First-principles data

harmonic transition-state theory on rev-vdW-DF2 run on scission of chemisorbed SiH3SiH2SiH2 into adsorbed SiH3SiH2 and adsorbed SiH2 on CsCl-type RuSi(110) with Ru/Si termination (remark: this method missed its lab check on barriers; a bond is so stretched that an adsorbate may be little more than its pieces; the barrier may be too low, as DFT didn't follow the whole path) finished: log10 of the reverse rate constant in s⁻¹ at 300 °C, per site at unit coverages = 6.9
rev-vdW-DF2 with HSE06 band edges run on 4H-SiC (P63mc), W on C's site, on the 2b site with 4 Si neighbours at a mean 1.88 Å, with the pure elements as reservoirs (remark: not converged with the cell's size; not checked against measurements) finished: midgap formation energy = 8.90 eV, stable charge state q at midgap E_F = 1 e
r²SCAN on r²SCAN+rVV10 geometries run on vacancy of O at the head-to-tail 90° domain wall on (101) in tetragonal PbTiO3, charge: +2, defect position (nonpolar parent cell): (0.5, 0.5, 0), domain-wall area per defect: 89 Å² (remark: not checked against measurements; the periodic cell distorts the wall's potential step; uncorrected for its images' field, which can attract the wall; a lower bound) finished: overall migration barrier of the domain wall past the defect in the easier direction = 0.217 eV, maximum cumulative energy rise as the domain wall passes the defect, harder direction = 0.483 eV
a collision-limit estimate on r²SCAN-D4//PBE0-D3(BJ) run on gas-phase reaction Zn(dmae)2 → Zn(dmae) + dmae, dmae: 2-dimethylaminoethoxo (remark: not checked against measurements) finished: log10 k_∞ (s⁻¹), upper bound, 200 °C = -19.3, log10 k_∞ (s⁻¹), upper bound, 300 °C = -12.1, log10 k_∞ (s⁻¹), upper bound, 400 °C = -7.1
ωB97M-V//ωB97X-D3(BJ) run on gas-phase dissociative electron attachment e⁻ + 1-C6H12 → CH3CH2CHCH2CHCH2⁻ + H, parent molecule: 1-hexene (remark: not checked against measurements) finished: thermochemical reaction threshold ΔE(0 K) = 4.05 eV
DFT (LDA) run on m-HfO2 (space group P21/c) with substitutional Gd at 3.12% of cation sites and F at 1.56% of anion sites, fully relaxed Hf31GdO63F supercell, one special quasi-random structure (remark: not checked against measurements) finished: short lattice constant of the pseudocubic cell = 5.064 Å, intermediate pseudocubic lattice parameter = 5.150 Å, largest pseudocubic lattice parameter = 5.227 Å
RPBE run on As substituting for Si at the coincidence interface of tetragonal WSi2(110) with Ti-terminated TiN(111), one solute atom per 0.71 nm², matched at 4:9 surface cells, rotated by 0.2°, TiN strained by 1.2% and 0.4% (remark: the same calculation in r2SCAN missed its lab check; an idealized interface, with no sites tried inside the TiN; the conductor would break within itself first) finished: Rice-Wang strengthening energy per solute atom (positive = strengthening, negative = embrittling), solute remaining on the TiN surface = -1.63 eV
r²SCAN with semicore states run on amorphous Ga2O3, O atom (bonded to 3 Ga at 1.84 to 1.99 Å), defect-free, quenched sample 4 (remark: such values missed their lab check; a learned potential made the glass) finished: NQCC C_Q for ¹⁷O = 5.27 MHz